Calculated properties

## Ni3RhAs8 [P2/m]
r2SCAN results
formation energy: -0.34 eV per atom

## columbite-type NiV2O6 [Pbcn]
r²SCAN+U shifted to the HSE06 gap results
refractive index at 589 nm for light polarized along a: 2.95
index of refraction for b-polarized light (589 nm): 2.68
refractive index at 589 nm for light polarized along c: 2.87

## γ-NaAsSe2
r²SCAN+rVV10 results
single-crystal elastic constant C44: 5.4 GPa
single-crystal elastic constant C55: 5.4 GPa
single-crystal elastic constant C66: 5.8 GPa
single-crystal elastic constant C15: 0.6 GPa
single-crystal elastic constant C25: 0.3 GPa
single-crystal elastic constant C35: 0.9 GPa

## HfTaMoIr [F-43m]
r2SCAN results
rigidity modulus: 117 GPa
Young modulus: 302 GPa
Poisson's ratio (μ): 0.29
density: 16 g/cm³
incompressibility K: 238 GPa
universal anisotropic index: 0.31

## La2ScInO6 [P21/c]
r2SCAN results
single-crystal elastic constant C46: -0.1 GPa

## laurionite-type lead hydroxide bromide
r2SCAN results
bulk modulus B_0: 30 GPa

## EuPd3B [Pm-3m]
r2SCAN results
real part of the dielectric function at 633 nm: 7.4
imaginary permittivity ε″ at 633 nm: 17

## Ba7Pd(BO3)6 [R-3]
r2SCAN results
number of 2p electrons per oxygen atom in filled states: 5.1
centre of gravity of the occupied O 2p states with respect to the top of the valence band: -2.31 eV

## Pu7AsCl12 [R-3]
r²SCAN+U results
avg. Bader vol. (Pu): 24.1 Å³
avg. Bader vol. (As): 32.5 Å³
avg. Bader vol. (Cl): 34.7 Å³

## Y2PdSn6 [Cmmm]
r2SCAN results
formation energy: -0.55 eV per atom

## Ba6Sb2AsSe [P21/c], 121Sb Mössbauer spectrum
r²SCAN+rVV10 results
isomer shift (IS) at the Sb site relative to InSb: 0.91 mm/s
nuclear quadrupole coupling constant of antimony: 2.61 mm/s
electric field gradient V_zz at Sb: -5.96 ×10²¹ V/m²
Sb-site field-gradient asymmetry parameter: 0.91

## Ba6Rh2Pt [P-31m]
r2SCAN results
remark: metallic, and in good metals electrons carry most of the heat
bulk-to-shear modulus ratio: 2.50
speed of sound (longitudinal): 2.59 km s⁻¹
transverse acoustic velocity: 1.32 km s⁻¹
Debye-averaged speed of sound: 1.48 km s⁻¹
Debye temperature θ_D: 128 K
theoretical minimum κ_L: 0.24 W m-1 K-1

## Sc3NiZn8 [R3m]
r2SCAN results
average net Bader charge per Sc atom: 1.48 e
average net Bader charge per Ni atom: -0.41 e
average net Bader charge per Zn atom: -0.50 e

## BaAg4As3 [P4/mmm]
r2SCAN results
closest As–As contact distance: 2.48 angstrom
closest Ag–As contact distance: 2.72 angstrom
closest Ba–As contact distance: 3.47 angstrom

## SrPa2Se5 [I4/mcm]
r²SCAN+rVV10 results
average net Bader charge per Sr atom: 1.56 e
average net Bader charge per Pa atom: 1.97 e
average net Bader charge per Se atom: -1.10 e

## Ca2RhCuGa [Imm2]
r2SCAN results
reflectance at 450 nm: 50 %
reflectance at 550 nm: 54 %
reflectance at 633 nm: 52 %
reflectance at 650 nm: 53 %